formula; symmetry; theory; remark; net moment [μB per atom]
sodium lithium titanium fluoride NaLiTiF6; P-31c; DFT-r2SCAN; -; 0.00
Ba-Pt-Ga compound Ba2PtGa; Amm2; r²SCAN+rVV10; -; 0.00
lithium gallium germanide Li4GaGe; Amm2; DFT-r2SCAN; -; 0.00
Pb18TiGeO22; I4; HSE06+D3; -; 0.00
Ta3Mo2; R-3m; DFT-r2SCAN; -; 0.00
Y-Mn-Au compound Y3MnAu5; R-3; r²SCAN+rVV10; the magnetic order is undecided; 0.46
Sb8Te3; R-3m; DFT-r2SCAN; -; 0.00
rhodium antimonide RhSb3; Im-3; DFT-r2SCAN; -; 0.00
lanthanum telluride LaTe3; Cmcm; r²SCAN+rVV10; -; 0.00
Ti3MoNi; Cmcm; DFT-r2SCAN; -; 0.00
strontium tantalum oxide SrTa2O6; Pm-3; r²SCAN+rVV10; -; 0.00
MgH2Se2O6; P2_1/c; r²SCAN+rVV10; -; 0.00